Computed values

| crystal | space group | case | functional | result |
|---|---|---|---|---|
| YRuCu | Imma | - | r2SCAN | longest distance from Ru to its first shell of neighbours 2.656 Å |
| Mo2WRu3Ni6 | C2/m | -3.6% biaxial strain in the (001) plane | r2SCAN | longest distance from Ru to its first shell of neighbours 2.628 Å; strain normal to the (001) plane 2.561 % |
| perovskite YRuO3 | - | +0.8% biaxial strain in the (010) plane | PBEsol | longest distance from Ru to its first shell of neighbours 2.066 Å; strain normal to the (010) plane -0.778 % |
| NbRuIrCo | Pmmm | at 6 GPa | r2SCAN | longest distance from Ru to its first shell of neighbours 2.686 Å; change in volume -1.948 % |